Calculated properties

In experiments on the interface of CuInS2 with CuInSe2 (chalcopyrite), the valence band offset is 0.87 eV (in size, XPS). At the r2SCAN+rVV10 level, the copper indium diselenide (101)/copper indium sulfide (101) heterojunction, coincidence cell 2 (remark: not checked against measurements) shows a valence-band offset (CuInSe2 minus CuInS2) of 0.16 eV and a conduction-band offset (CuInSe2 minus CuInS2) of -0.17 eV. According to r2SCAN+rVV10 with HSE06 band edges, the rhombohedral germanium telluride (11-20)/lead chlorofluoride (001) heterojunction has a valence-band offset (GeTe minus PbClF) of 3.44 eV. According to r2SCAN+rVV10 with HSE06 band edges, the lithium oxide (111)/MgO2H2(0001) heterojunction has a valence-band offset (Li2O minus MgO2H2) of 1.21 eV and a conduction-band offset (Li2O minus MgO2H2) of 1.33 eV. According to r2SCAN+rVV10 with HSE06 band edges, Pnma Sr2Sn(001) on P-3m1 HfSe2(0001) has a valence-band offset (Sr2Sn minus HfSe2) of 0.79 eV and a conduction-band offset (Sr2Sn minus HfSe2) of 0.31 eV.